We ran r2SCAN on the (101) face of Mg<sub>2</sub>Sc<sub>2</sub>Co (#139) (12.3 Å thick) and found that its DOS near E<sub>F</sub> (about ±0.2 eV) is 0.595 states/eV per atom, its near-E<sub>F</sub> spin polarization is 13.94 % and its highest spin magnetic moment among all atomic sites is 1.381 Bohr magnetons. We ran r2SCAN on a 2D form of NbMo<sub>2</sub>S<sub>2</sub>Se<sub>4</sub> (#8) (1-layer slab) (remark: doubtful: it includes the strain energy of another functional's geometry) and found that its formation enthalpy is -0.9 eV/atom. When RhCo (#10) is calculated with LDA, the DOS near E<sub>F</sub> (about ±0.2 eV) is 1.625 states/eV per atom, the near-E<sub>F</sub> spin polarization is -1.79 % and the highest spin magnetic moment among all atomic sites is 1.456 Bohr magnetons. We ran r2SCAN on the (110) face of Ge<sub>3</sub>C<sub>2</sub> (#44) (11.4 Å thick) and found that its surface energy per unit area is 1.7 J/m^2. We ran r2SCAN on a neutral vanadium monovacancy (v<sub>V</sub>) in MgVRu<sub>2</sub> (#123) (32-atom host supercell) and found that its mean outward displacement of first-shell atoms from the defect site is -0.038 Å and its largest displacement of a host atom is 0.056 Å. We ran HSE06 on the (10-10) face of Co<sub>5</sub>Ni (#189) (7.4 Å thick) (remark: doubtful: the run may have ended in a false, metastable or unconverged electronic or spin state) and found that its net magnetic moment μ is 1.8 Bohr magnetons per atom. We ran BEEF-vdW on Ga2AlBAs4 (R3m) (remark: doubtful: it includes the strain energy of another functional's geometry) and found that its formation enthalpy is -0.1 eV/atom. We ran LDA on PbAtI (Cm) (remark: doubtful: it includes the strain energy of another functional's geometry) and found that its excess enthalpy over a mechanical mixture of P63mc PbAt<sub>2</sub> and P63mc PbI<sub>2</sub> is 0.659 meV/atom.